DFT results

Formula & Symmetry & Case & Method & Remark & Surface energy [J m-2] \\
\hline
Ba2Rh(100) surface & P42/mnm & 10.7 Å thick & r2SCAN+SOC & - & 0.4 \\
2H delafossite silver aluminate(10-10) surface & - & 10.0 Å thick & SG4 & doubtful: it includes the strain energy of another functional's geometry & 1.0 \\
Hf3Mo2Pd(010) surface & Cmmm & 20.6 Å thick & HISS & doubtful: it includes the strain energy of another functional's geometry & 2.8 \\
CaInO2Cl(100) surface & C2/m & 16.2 Å thick & r2SCAN & - & 0.8 \\
LaAu6(010) surface & C2/c & 7.8 Å thick & r2SCAN & - & 0.9 \\
PtPdCu2 & Fm-3m & (110) surface, 10.5 Å film & r2SCAN & - & 1.7 \\
PbTe2 & Pa-3 & (001) surface, 3.8 Å film & PET-OMat-S (machine-learned potential) & - & 0.3 \\
InSnBi & P3m1 & (11-20) surface, 8.5 Å film & LDA & doubtful: it includes the strain energy of another functional's geometry & 0.4 \\